Calculations on an interstitial Cd solute atom in hydrogenated amorphous silicon carbonitride SiCN:H (39% H) (ensemble mean over amorphous models, lowest-energy site in each) with r2SCAN+rVV10 on r2SCAN geometries (remark: not checked against measurements; the glass is a bond-switching model) yield a (2+/0) CTL above the VBM of 0.72 eV.
Calculations on a substitutional calcium impurity at the aluminum site (CaAl) in alpha-Al2O3 (lowest formation energy configuration for each q) with DFT (r2SCAN) (remark: not checked against measurements) yield a (1+/0) CTL above the VBM of 0.09 eV, a rate of change with pressure of ET − EV for the (+1/0) level of -4 meV/GPa and a pressure coefficient of EC − ε(+1/0) of 53 meV/GPa.
With dielectric-dependent range-separated hybrid r2SCAN, we obtain for Ge substituting for P in free-standing puckered monolayer black phosphorus (remark: such values missed their lab check) a (0/1-) CTL above the VBM of 1.09 eV, a (0/1-) CTL below the CBM of 1.06 eV and a (0/-1) transition level referenced to vacuum of -4.67 eV.
Calculations on potassium adatom on free-standing single-layer 1T-ZrS2 with r2SCAN+rVV10 with spin–orbit coupling (remark: a shallow level, mostly set by the cell's size; depends on the cell's size; such values missed their lab check) yield a (1+/0) CTL above the VBM of 1.30 eV, a (1+/0) CTL below the CBM of 0.20 eV and a (+1/0) transition level referenced to vacuum of -5.46 eV.